DFT results

Within r2SCAN, orthorhombic Ba2TiSnO6 in Pmm2, orthorhombic is found to have an atomic volume of 14 Å³/atom.